| compound | theory | remark | thermodynamic threshold (T = 0 K) [eV] |
|---|---|---|---|
| the gas-phase ion-pair formation e⁻ + LaCl3(OH2) → LaCl2(OH2)⁺ + Cl⁻ + e⁻ | ωB97M-V//ωB97X-D3(BJ) | not checked against measurements | 7.22 |